PBEsol ΔSCF on r2SCAN+rVV10 geometries run on hydroxyl-covered monoclinic HfO₂(-111) with OH densities of 2.3 nm⁻² (terminal) and 2.3 nm⁻² (bridging), C atom (in C9H17HfN2O3; bonded to H, 2 C and Hf; one of 5 alike) of the adsorbed product of the step O-Hf(C5H5)(NMe2)2* + O3 → O-Hf(C5H5)(NMe2)(NMeCH2-OOOH)* (earlier: HfCp(NMe2)3 binds at O-H and loses NMe2 as HNMe2), coverage 0.76 per nm² (remark: not checked against measurements; the product may have lower forms) finished: C 1s binding energy shift relative to C bonded to H, 2 C and Hf in gas-phase HfCp(NMe2)3 = -0.26 eV
rev-vdW-DF2 run on elementary step N₂H₄* → NH₂NH* + H* on CH₃-covered Ru(0001) with 5.9 preadsorbed CH₃ per nm², 1.02 nm² cell finished: N–H distance in the transition state, breaking bond = 1.46 Å, TS imaginary mode frequency with a frozen slab (absolute value) = 1242 1/cm, net charge on the adsorbate at the saddle point (Bader partitioning) = -0.19 e, E_ZPE(TS) − E_ZPE(IS) = -0.25 eV
r2SCAN+rVV10//rev-vdW-DF2 run on Si₂Cl₆* on Si-terminated PtSi(011) (b < a < c) at a preadsorbed Pt coverage of 17.7 nm⁻², 1.58 nm² cell (remark: the same calculation in rev-vdW-DF2 missed its lab check on clean surfaces; it binds differently on the clean surface) finished: adsorption energy relative to that on the clean surface (positive = destabilized) = -0.46 eV
HSE06 on r2SCAN geometries run on amorphous Ga-Zn oxide (Ga:Zn = 2:1), O atom (bonded to 3 Ga and 1 Zn; 3.40 Å from the defect) at an O vacancy (charge +2; the missing O was bonded to 2 Ga and 2 Zn; nearest metals Ga at 2.2 Å, Zn at 2.4 Å, Ga at 2.4 Å, Zn at 2.7 Å and Zn at 2.8 Å) (remark: such values missed their lab check; a learned potential made the glass) finished: C_Q(¹⁷O) = 1.64 MHz
r2SCAN + T-matrix and Boltzmann transport run on w-AlN, point defect Ptᵢ, neutral, 1e20 defects/cm³ (remark: this method missed its lab check) finished: average defect scattering rate of 2 THz phonons from the force-constant difference alone = 0.76 ns⁻¹, average defect scattering rate of 3 THz phonons from the force-constant difference alone = 4.7 ns⁻¹, average defect scattering rate of 4 THz phonons from the force-constant difference alone = 21 ns⁻¹, average defect scattering rate of 6 THz phonons from the force-constant difference alone = 180 ns⁻¹, average defect scattering rate of 8 THz phonons from the force-constant difference alone = 170 ns⁻¹, average defect scattering rate of 12 THz phonons from the force-constant difference alone = 200 ns⁻¹
r2SCAN on r2SCAN+rVV10 geometries run on bare β-Ga2O3(010), surface Ga atom (bonded to 3 O, and to F of the adsorbate; 0.1 Å below the adsorbate-free surface's top heavy atom; one of 3 alike) beside reacted NF3 (split into NO (with O from the slab, with no bond to the surface) and 3 × F (on Ga)), coverage 0.73 per nm² (remark: the surface is metastable, as it has a lower form; other products may be lower) finished: atoms-in-molecules (AIM) charge on Ga in the ground state = 1.91 e, Bader charge on Ga in the core-hole state, including the charge of the hole = 2.30 e, max–min spread in initial-state Ga 2p3/2 chemical shifts among like atoms = 0.10 eV
PBEsol + Kubo-Greenwood run on cubic Rh (Fm-3m), fluorine atoms randomly occupying rhodium lattice sites, 2.9 per 100 lattice sites, atoms at rest, averaged over directions (remark: many defects may have changed form on relaxing) finished: ρ_0 = 10.8 μΩ·cm, residual electrical resistivity normalized by defect concentration = 3.7 μΩ cm per % of sites
r2SCAN+rVV10 run on (Si, C)-codoped zb-AlN (Si on 2.08% of cation sites, C on 2.08% of anion sites), stress-free, one quasi-random Al47SiCN47 cell (remark: not checked against measurements) finished: ΔE relative to wurtzite = 47.4 meV per formula unit
r2SCAN+rVV10 run on a shorted capacitor of wurtzite Al0.86Sc0.14N (0001) between Ta(111) electrodes, 8 cation planes thick, ordered alloy with zigzag chains of the rarer cation, bcc Ta strained to fit the film, abrupt single-domain model, planes counted from the interface that the polarization points away from (remark: not checked against measurements; an electrode reconstructed) finished: polar cation–anion off-centring along the film normal in cation layer 1 = 0.52 Å, polar cation–anion off-centring along the film normal in cation layer 2 = 0.55 Å, polar cation–anion off-centring along the film normal in cation layer 3 = 0.55 Å, polar cation–anion off-centring along the film normal in cation layer 4 = 0.55 Å, polar cation–anion off-centring along the film normal in cation layer 5 = 0.55 Å, polar cation–anion off-centring along the film normal in cation layer 6 = 0.54 Å
BEEF-vdW + harmonic transition-state theory on rescaled rev-vdW-DF2 geometries and vibrations run on inward diffusion of N at the Si/Ti-terminated TiSi(210) surface, axes b < c < a, 1.0 N atoms/nm², from its most stable site up to 2.15 Å deep to that 2.15 to 4.3 Å deep (remark: not checked against measurements) finished: decadic logarithm of the 200 °C rate coefficient in s⁻¹ = -2.2, decadic logarithm of the 300 °C rate coefficient in s⁻¹ = 0.4, decadic logarithm of the 400 °C rate coefficient in s⁻¹ = 2.3
r2SCAN run on amorphous In-Ga-Zn-O (In:Ga:Zn = 2:3:1), O atom (bonded to 2 In and 1 Ga; 3.03 Å from the defect) at an O vacancy holding one H (charge +1; as H on metal; the missing O was bonded to 1 In and 2 Ga; nearest metals Ga at 1.8 Å, In at 1.9 Å, Ga at 2.8 Å, Ga at 3.3 Å and Ga at 3.4 Å) (remark: such values missed their lab check; a learned potential made the glass) finished: C_Q(¹⁷O) = 4.84 MHz, η (EFG) = 0.48
rev-vdW-DF2 run on surface reaction cyclo[C(CH)CCCCH(O)](a) → CHC(C)CH(O)CC(a) on the Ir(100) facet finished: d(C–C) at the saddle point for the bond being cleaved = 2.23 Å, TS imaginary mode frequency with a frozen slab (absolute value) = 403 1/cm, net charge on the adsorbate at the saddle point (Bader partitioning) = -1.38 e, E_ZPE(TS) − E_ZPE(IS) = -0.07 eV
r2SCAN run on antipolar Hf₀.₅Zr₀.₅O₂, orthorhombic, SG 61 (Pbca), clamped to the polar phase's (011) plane at -2% biaxial strain, in its own lowest orientation, one quasi-random Hf16Zr16O64 cell (remark: not checked against measurements) finished: total energy difference with respect to the Pca2_1 ferroelectric film = -17.6 meV per formula unit
binary-encounter-Bethe (BEB) theory on G0W0 levels//ωB97X-D3(BJ) run on gaseous Al(SiH3)2, name: bis(silyl)aluminium (remark: this method missed its lab check) finished: peak electron-impact TICS = 14.0 Å²
rev-vdW-DF2//r2SCAN+rVV10 run on surface-fluorinated α-Al₂O₃(0001), 15.3 F nm⁻², ligand transfer F* + AlCl(CH3)2 → CH3* + AlFCl(CH3), which hands CH3 to a top Al atom (originally bonded to 3 O and 3 F; already with 2 CH3 in place of as many F), 1.37 nm² cell (remark: not checked against measurements; a surface atom is also pulled from its site; other bonds change too) finished: ΔE_rxn (separated reactants → separated products) = 1.28 eV, energy of reaction from the isolated reactants to the adsorbed products, without desorption = 0.29 eV, energy to desorb the gaseous product = 0.99 eV
RPBE//rev-vdW-DF2 run on HCO adsorbed on the Mo(321) surface precovered with 3.6 × 10^14 N(CH₃)₂/cm², 1.11 nm² cell (remark: the same calculation in rev-vdW-DF2 missed its lab check on clean surfaces) finished: reaction energy to form it from the gases CH₄, H₂O and H₂ = 1.29 eV, adsorption energy relative to that on the clean surface (positive = destabilized) = 0.41 eV
finite-field PBEsol run on α-cristobalite SiO₂(101) with a single-silanol density of 4.9 nm⁻², those unreacted O-H bonds that were held in place (3 per cell) around the step O-HfCl3* + HCOOH → O-HfCl2(O2CH)* + HCl (earlier: HfCl4 binds at O-H and loses Cl as HCl), 1.6 nm² cell (remark: not checked against measurements; another conformer than in r2SCAN+rVV10; each bond is taken as a local mode) finished: total IR intensity of their stretching modes before the reaction step (electric field normal to the surface) = 30 km/mol
ωB97M-V//ωB97X-D3(BJ) run on gaseous Zr(OMe)4(NCMe), name: (acetonitrile)tetramethoxozirconium (remark: not checked against measurements) finished: vertical IP = 8.91 eV, adiabatic IP = 7.84 eV, VDE of the rearranged anion = 2.57 eV
HSE06 on r2SCAN geometries run on hexagonal SiC (P6₃mc), lattice C atom given an initial recoil energy, 4H polytype, on one of the polytype's inequivalent sites, bonded to 4 Si, 192-atom cell at 0 K, kicked about 3° off [0001], 68° from pointing at a bonded neighbour, on a line that passes 0.2 Å from the Si atom 3.1 Å ahead, one trajectory after a recoil of 97.2 eV (remark: not checked against measurements) finished: highest potential energy of any trajectory frame, referenced to the ideal crystal = 75.52 eV
DLPNO-CCSD(T)/CBS//B3LYP-D4 plus ωB97M-V/SMD solvation run on breaking of the Si-O bond in a cluster model of SiO₂, Si(OSiH₃)(OH)₂-OSiH₃, on reaction with HF₂⁻ in the aqueous phase, no further explicit waters, etchant at 1 mol/L, associative path (remark: this method missed its lab check; with so few waters the barrier may be far off) finished: effective activation Gibbs energy at 25 °C (maximum rise above the lowest preceding minimum, reactants included) = 38.7 kJ mol⁻¹, decadic logarithm of the Eyring–Polanyi rate per bond in s⁻¹ at 25 °C with etchant at 1 mol dm⁻³ = 6.0
PBEsol run on cubic W (Im-3m), kink in the [001]-oriented step on the (110) surface, unreconstructed, from the vicinal (14 7 -1) surface with kinks 11.0 Å apart and terraces 6.7 Å wide, mean over the W atoms with 13 neighbours within 3.28 Å finished: displacement Δz from the ideal bulk site along the outward normal of the vicinal surface = 0.02 Å, mean bond-length relaxation (d − d_bulk)/d_bulk = -0.5 %, ε_d − E_F (occupied states only) = -3.06 eV
HISS run on monoclinic InGaZnO₄ (P2/m), N_O-Sn_In complex, with its cations ordered, on the In site with 6 O neighbours at a mean 2.19 Å and the O site with 3 In + 1 Zn neighbours at a mean 2.12 Å, net spin 2 μB at charge +2 and 1 μB at charge +1, in a metastable form at charge +1 (remark: one charge is never the lowest (negative U); the pair isn't bound at some charges) finished: configuration-coordinate difference ΔQ between the q = +2 and q = +1 equilibrium geometries = 3.53 amu^½ Å, peak atomic displacement for the +2/+1 charge-state pair = 0.20 Å
LAK on r2SCAN geometries run on amorphous Ga-Zn-O with Ga:Zn = 1:5, O atom (bonded to 1 Ga and 3 Zn; 2.95 Å from the defect) at interstitial H (charge +1; as a hydroxyl; nearest metals Zn at 2.3 Å, Zn at 2.3 Å, Zn at 2.5 Å, Zn at 2.6 Å and Zn at 2.6 Å) (remark: such values missed their lab check; a learned potential made the glass) finished: C_Q(¹⁷O) = 3.73 MHz
HSE06//r2SCAN+rVV10 run on Si(111) surface, reconstructed (2×2) with adatoms and rest atoms and initially bare, after adsorbing 7.8 HBr per square nanometre, 1.53 nm² cell (remark: a rebuilt layer, which a real surface needn't reach; r2SCAN+rVV10 missed its lab check on level shifts) finished: ΔE_vac vs. the unmodified surface (referenced to the potential deep in the slab) = 0.67 eV
r2SCAN+rVV10 run on fluorinated monoclinic ZrO2(-111), with 18.0 F per nm², reaction Zr* + 4 F* + 2 HI(g) → Zr vacancy + ZrF2I2(g) + 2 HF(g) at a top Zr atom (originally bonded to 6 F; already out on the surface, 6.4 Å from its lattice site), in a rebuilt form of the surface, 1.33 nm² cell (remark: this method missed its lab check on which materials etch; the surface has many rebuilt forms, and lower ones may exist; the surface is metastable, as it has a lower form) finished: overall reaction energy per atom removed = 3.13 eV
r2SCAN run on HfSiO4 (I41/amd), S migration by the vacancy mechanism, path: the lowest for long-range travel, on O's site, paired with a vacancy of O, charge +2 (remark: not checked against measurements) finished: lowest principal value of the migration dipole tensor, P_saddle − ⟨P_ground⟩ with the ground state averaged over its orientations (positive when it dilates the lattice) = -11.1 eV, second-largest eigenvalue of the migration dipole tensor P_sad − ⟨P_gs⟩, ground state averaged over its orientations, positive sign for dilation = 11.8 eV, maximum eigenvalue of the elastic dipole difference P_saddle − ⟨P_gs⟩, with ⟨ ⟩ the average over orientations (positive = expansive) = 19.8 eV
PW6B95-D3(BJ)//ωB97X-D3(BJ) run on the gas-phase oxidative addition Rh(C2H4)Cp + SiHCl3 → RhH(SiCl3)(C2H4)Cp (remark: the same calculation in ωB97M-V missed its lab check on activation energies) finished: activation enthalpy at 298 K relative to the separated reactants on the singlet surface = -26.0 kJ mol⁻¹
r2SCAN on r2SCAN+rVV10 geometries run on β-Si₃N₄ (0001) surface without adsorbates, C atom (bonded to 2 O, and to N of the surface) of intact adsorbed CO2, coverage 0.67 per nm² (remark: the surface is metastable, as it has a lower form) finished: atoms-in-molecules (AIM) charge on C in the ground state = 2.09 e
r2SCAN run on 2H-WS₂, Mo_W-Hᵢ complex, 2H polytype, at the measured lattice, charge +1, Cs symmetry finished: interatomic distance d_H–W from the defect H, averaged over 3 adjacent W atoms = 1.850 Å, total spin moment m_spin = 0 μ_B
optB88-vdW on rev-vdW-DF2 geometries run on clean TiO₂ anatase (101), ordered monolayer of the thiol C11H25NS (R-SH → RS* + H*, R = 11-aminoundecyl, H* on a surface anion), 3.45 molecules per nm², 2 per cell (remark: not checked against measurements; protons moved, so the layer isn't quite the equation's product) finished: reaction energy per molecule relative to the uncoated surface and gas-phase molecules (negative = favorable) = -2.13 eV
r2SCAN run on cubic GaAs (F-43m), iron on the gallium sublattice at the Ga-core Lomer dislocation, Burgers vector 1/2⟨110⟩, line along ⟨110⟩, glide plane (001), core structure: 5/7 ring, one defect per 16.0 Å of line (remark: the crystal between the cell's cores is strongly sheared) finished: nearest-neighbor distance of Fe in bulk, q = -1 = 2.42 Å, Löwdin atomic charge on Fe in the bulk (q = -1) = 0.96 e, Hirshfeld μ(Fe), bulk site, charge state -1 = 3.33 μ_B
r2SCAN run on c-ZnS:Cl (F-43m) with Cl_S on 6.25% of S sites, 1.6×10²¹ cm⁻³, periodic array of neutral dopants, at the undoped r2SCAN lattice, site symmetry -43m (remark: not checked against measurements) finished: average first-shell distance around chlorine = 2.535 Å, Cl offset from the regular lattice position = 0.00 Å, mean bond distance between the atom to be replaced and its first neighbours in the perfect host crystal = 2.334 Å